| Compound | Space group | Case | Method | Remark | Result |
|---|---|---|---|---|---|
| Bi1 Co2 Mg1 O6 | R3 | at 4 GPa | r²SCAN | - | volumetric strain -2.082 % |
| Cd4 S2 Se1 Te1 | P3m1 | -3% uniaxial strain along [0001], other dimensions held | LDA | - | energy difference ΔE with respect to the unstrained lattice 6.989 meV atom⁻¹; uniaxial stress (tension positive) -2.734 GPa |
| FeTlAl | I4mm | - | HSE | doubtful: it includes the strain energy of another functional's geometry | formation energy 0.38 eV/atom |
| Ge1 N8 Si4 Zr1 | I-4 | - | PET-OMat-S (machine-learned potential) | without LO-TO splitting | highest phonon wavenumber at q = 0 (without LO–TO splitting) 912 1/cm |
| Ag1 Sb1 Sn2 | Imma | - | MS0 | doubtful | N(E) within ~0.4 eV of EF 0.471 states/eV per atom |
| Al1 Cu2 In1 O4 | P2/m | at 3 GPa | mBJ | - | computed band-gap energy 1.38 eV |
| orthorhombic BaSi₂ | Pnma | +3.6% biaxial strain in the (100) plane, other dimensions held | MACE-MPA-0+D3(BJ) (machine-learned potential) | - | energy difference ΔE with respect to the unstrained lattice 18.69 meV atom⁻¹; mean in-plane stress σ∥ (positive = tensile) 2.709 GPa |
| Ag1 Cl1 H2 O1 | Pmma | +1% biaxial strain in the (001) plane | LDA | doubtful | mh* (harmonic average over directions) 1.001 m0 |
| K4Cd4As2BiSb | I4mm | -2.4% biaxial strain in the (110) plane | AM05 | - | average volume per atom 28.8 Å3/atom |
| La1 Lu1 Mg1 O4 | Aem2 | - | r²SCAN | - | average electron effective mass 1.24 m0 |
| B2 Ba1 Be2 F2 O6 Zn1 | P-3 | - | DD-r²SCANH | - | computed minimum direct band gap 9.372 eV |
| Hf1 Mn2 O8 Te1 | Cmmm | - | GGA-PBEsol | - | lowest optical phonon frequency at Γ (imaginary shown as negative) 55.93 1/cm |
| ordered Fe₃Sn₀.₅Si₀.₅ | P4/mmm | spins alternating (100) planes | GGA-PBEsol | - | mass density 8.635 g/cm^3; nearest-neighbor distance averaged over all atoms 2.414 angstrom |
| Co1 Mg1 Mn1 Pt1 | P-42m | +2% biaxial strain in the (100) plane | r²SCAN | - | average volume per atom 14.4 Å3/atom |
| Zr3Zn4Si2 | P-62m | - | GGA-PBEsol | - | average volume per atom 16.1 Å3/atom |
| Ca2 O4 Ru1 | Cmce | at 12 GPa | HSE | - | computed band-gap energy 0.00 eV |